First-principles data

DFT (PBEsol) predicts that monoclinic InCdMgKSe2S2 (C2) has a volume of 27.7 Å³/atom.